With r2SCAN meta-GGA, we obtain for orthorhombic Ra₂PdAg (No. 38) a volumetric mass density of 7.70 g/cm^3, an energy of cohesion of 2.81 eV atom⁻¹ and an electronic density of states at the Fermi level N(E_F) of 0.516 per eV per atom.
With r²SCAN+rVV10, we obtain for KLiTe (P4/nmm) a volumetric mass density of 3.25 g/cm^3, an energy relative to competing phases of -68 meV per atom and an energy of cohesion of 2.94 eV atom⁻¹.